Computed values

Li8BaSrB4O12 in Cmmm | GGA-PBEsol (remark: doubtful: it includes the strain energy of another functional's geometry) | E_form -2.43 eV atom⁻¹
Ba1 Nb2 O6 Sr1 in Fm-3m, +1.5% biaxial strain in the (001) plane, other dimensions held | LDA | density of states N(E) averaged over approximately EF ± 0.2 eV 0.248 states/eV per atom | strain energy per atom 8.684 meV/atom | direction-averaged in-plane stress σip (positive for tension) 6.817 GPa